formula; case; functional; remark; reactant adsorption energy (negative if bound) [eV]
Ge(110), with one H on each top Ge atom; etch step (*Ge)(*GeH)2GeI + HI(g) → (*GeH)2GeI2 + *GeH (HI breaking the Ge-Ge back bond), 1.36 nm² cell; HSE06-D3(BJ)//r2SCAN+rVV10; not checked against measurements; -0.27
(101) surface of α-cristobalite SiO2 with 4.9 Q³ silanols per nm²; "reaction O-Y(C5H5)2* + H2O → O-Y(C5H5)(OH)* + CpH (co-reactant's ligand exchange; following O-H* + YCp3 → O-Y(C5H5)2* + CpH; the grafted Y is bonded to one O and one OH of the surface), A_cell = 1.63 nm²"; HSE06-D3(BJ)//r2SCAN+rVV10 with a ωB97M-V cluster correction; "not checked against measurements; includes a rearrangement of the surface"; -1.01